Ba2Al3 [P-1, #2], point defect Zn_{Al} (site 1 of 2), 1 out of 18
functional: r²SCAN+SOC
density of states within about 0.4 eV of the Fermi level: 0.558 states/eV per atom

CrSbSe [P2_13, #198]
functional: PET-OMat-S (machine-learned potential)
lowest optical phonon at the zone centre (negative if imaginary): 72.30 cm⁻¹

V4AuSiC2 [P-6m2], (11-20) surface, 4.4 Å film
functional: r2SCAN
density of states within about 0.2 eV of the Fermi level: 0.561 states/eV per atom

LiTaCoAl [F-43m, #216], point defect Al_{Ta}[0], 32-atom simulation cell, with respect to the elemental phases
functional: r2SCAN
defect formation energy: 0.84 eV

YNi2CuGa4 [R-3m, #166], (11-20)-oriented surface, 8.1 Å thin film
functional: HSE06
remark: doubtful: it includes the strain energy of another functional's geometry
surface energy: 1.25 J/m²

BaLaNO [R3m, #160], (11-20)-oriented surface, 9.4 Å thin film
functional: r2SCAN
electron affinity: 1.01 eV

B2 caesium hydride, (110)-oriented surface, 10.5 Å thin film
functional: vdW-DF-C09
surface energy: 0.34 J/m²

HfRhPtAl [I-4m2, #119], point defect Ga_{Al}, 1 out of 8
functional: r2SCAN
lattice constant a: 4.117 Å
lattice constant c: 7.428 Å
mean distance from the doped site to its 12 nearest neighbours: 2.825 Å
change in volume per atom: -0.018 %

Sc3ZnAl2 [P4/mmm], (110) surface, 4.6 Å film
functional: PBEsol
remark: doubtful: the cells may differ in a second way, such as a distortion that only some of them made, so their differences needn't come from the stated change
work function: 3.35 eV

SrRuTeO6 [P312, #149]
functional: AM05
largest spin moment on one atom: 1.418 μB

ordered In0.875Al0.125As [I-4m2, #119]
functional: HSE06
calculated widest gap near the Fermi level: 0.688 eV
calculated gap between filled and empty levels: 0.688 eV

RbSnCl3 (rubidium trichlorostannate) [P2_1/m, #11]
functional: PBEsol
mean electron mass: 3.11 electron masses